Simulation summary

[r2SCAN-D4//ωB97X-D3(BJ)] the gas-phase oxidative addition Rh(acac) + HBr → RhH(acac)Br, acac: acetylacetonate (remark: the same calculation in ωB97M-V missed its lab check on transition metals' reaction enthalpies; a ground state's spin is unsure): ΔrH(298 K) = -225.1 kJ/mol